crystal  space group  theory  E above hull [meV per atom]  ρ [g/cm3]
FrGdW2O8  C2/c  r2SCAN+U  9  8.55